triclinic Br₄ClTa (P-1) / hybrid DFT (HSE06) / theoretical band gap: 3.1 eV
rhombohedral CSY₂ (R-3m) / r²SCAN+rVV10 / theoretical band gap: 0.1 eV